formula & case & method & remark & result \\
\hline
c-Si & O–O defect pair ($\mathrm{O_{i}}$–$\mathrm{O_{i}}$), charge 0, Cs symmetry, local vibrational mode: the 3rd highest of 4 & PBEsol at r2SCAN's lattice & - & harmonic wavenumber (64-site cell, one k-point) 691 cm-1 \\
amorphous SiO$_{2}$ surface with 4.1 OH groups per nm² & gain peak (mostly the bend of CH bonded to two C) in the infrared difference spectrum (after less before, reacting groups only, field normal to the surface, 20 cm-1 line width) of the step O-H* + SiPh(OMe)3 → O-SiPh(OMe)2* + MeOH, slab model with a cell area of 1.5 nm² & r2SCAN+rVV10 & such values missed their lab check in r2SCAN+rVV10; one small patch, and a learned potential made the glass; the product may have lower forms & harmonic wavenumber 1460 cm-1 \\